{"compound": "MgNb2S4", "space_group": "Pnnm", "system": "H_{i}^0 defect, 28-atom host supercell, chemical potentials taken from the elemental phases", "method": "GGA-PBEsol", "formation energy [eV]": 0.88}
{"compound": "In3Ga3SeTe5", "space_group": "Cm", "system": "neutral Ga vacancy (site 3 of 3), 36-atom cell, from the pure elements", "method": "PBEsol+D3", "remark": "doubtful: it includes the strain energy of another functional's geometry", "formation energy [eV]": 2.04}
{"compound": "Hf3TaFe4", "space_group": "P4/mmm", "system": "(110) facet, d_slab = 10.9 Å", "method": "r²SCAN", "magnetic moment [μB per atom]": 0.37}
{"compound": "AgAlTe2", "space_group": "I-42d", "system": "Ti_{Al} defect, dopant: Ti, 25%", "method": "MGGAC", "net spin moment of the cell [μB]": 1.016, "largest spin moment on one atom [μB]": 0.970}
{"compound": "NaLiZnO2", "space_group": "C2/m", "system": "(100) facet, d_slab = 5.3 Å", "method": "DFT-LDA", "ionization energy [eV]": 4.20}
{"compound": "TiCo3Al2", "space_group": "P4/mmm", "system": "(110) facet, d_slab = 8.2 Å", "method": "GGA-PBEsol", "magnetic moment [μB per atom]": 0.00}
{"compound": "HfAuZn4", "space_group": "P6/mmm", "system": "Zn_{Hf}^0 defect, 36-atom host supercell, chemical potentials taken from the elemental phases", "method": "HSE", "remark": "doubtful: it includes the strain energy of another functional's geometry", "formation energy [eV]": 1.35}
{"compound": "PtNi5GeSi5", "space_group": "Pm", "method": "r²SCAN", "lattice constant a [Å]": 5.649, "lattice constant b [Å]": 3.324, "lattice constant c [Å]": 7.806}
{"compound": "Sb2SSeTe", "system": "Sn substituting for Sb (site 4 of 6) in a sheet, 1 in 18", "method": "HSE", "remark": "doubtful: the cells may differ in a second way, such as a distortion that only some of them made, so their differences needn't come from the stated change", "calculated widest gap near the Fermi level [eV]": 0.503}
{"compound": "Al2S3", "space_group": "I41md", "system": "neutral Al vacancy, 40-atom cell, S-rich", "method": "DFT-LDA", "remark": "doubtful: it includes the strain energy of another functional's geometry", "formation energy [eV]": 1.90}
{"compound": "MgY8S4", "space_group": "I4/m", "method": "GGA-PBEsol", "volume [Å³ per atom]": 24.9}
{"compound": "WReS2Se2", "space_group": "Cm", "method": "r2SCAN+rVV10", "density of states within about 0.2 eV of the Fermi level [states/eV per atom]": 0.430}
{"compound": "MgZn4S4Se", "space_group": "Imm2", "method": "vdW-DF2", "calculated widest gap near the Fermi level [eV]": 1.886, "calculated gap between filled and empty levels [eV]": 1.886}
{"compound": "Y6ScAlN8", "space_group": "P2/m", "method": "r²SCAN", "calculated widest gap near the Fermi level [eV]": 0.598, "calculated gap between filled and empty levels [eV]": 0.598}
{"compound": "YBiO2F2", "space_group": "P-4m2", "system": "Y_{Bi}^0 defect, supercell size: 24 atoms", "method": "DD-RSH-CAM", "calculated widest gap near the Fermi level [eV]": 4.932, "calculated gap between filled and empty levels [eV]": 4.932}
{"compound": "inverse Heusler Fe2CoSi", "space_group": "F-43m", "system": "(110) surface, 5.9 Å film", "method": "optB88-vdW", "remark": "doubtful: it includes the strain energy of another functional's geometry", "surface energy [J/m²]": 2.46}
{"compound": "BaSr2Te3", "space_group": "C2/c", "method": "MACE-MPA-0 (machine-learned potential)", "elastic Debye temperature [K]": 200.2}
{"compound": "CoPtSe4", "system": "Se_{Co}^0 defect in a sheet, supercell size: 36 atoms", "method": "rev-vdW-DF2", "density of states within about 0.4 eV of the Fermi level [states/eV per atom]": 0.673}
{"compound": "NaCaVO4", "space_group": "Cmcm", "system": "Nb substituting for V, 1 in 4", "method": "GGA-PBEsol", "substitution energy [eV]": -0.12}
{"compound": "BaOsF6", "space_group": "R-3", "system": "(11-20) facet, d_slab = 3.7 Å", "method": "r²SCAN", "largest spin moment on one atom [μB]": 1.176}
{"compound": "Mo2CoNi", "space_group": "I4/mmm", "system": "(100) facet, d_slab = 5.5 Å", "method": "PBEsol+DMFT", "largest lasting moment of a d shell in the paramagnet [μB]": 0.668, "largest instantaneous moment of a d shell [μB]": 1.875, "mass enhancement of the quasiparticles": 1.648}
{"compound": "ScZrN2", "space_group": "R-3m", "method": "GGA-PBEsol", "bulk modulus [GPa]": 240}
{"compound": "chalcopyrite GaAlAs2", "system": "(110) facet, d_slab = 14.0 Å", "method": "mBEEF", "ionization energy [eV]": 5.58}
{"compound": "Si2CSn", "space_group": "Fmm2", "system": "(100) facet, d_slab = 12.8 Å", "method": "DFT-LDA", "remark": "doubtful: it includes the strain energy of another functional's geometry", "surface energy [J/m²]": 1.12}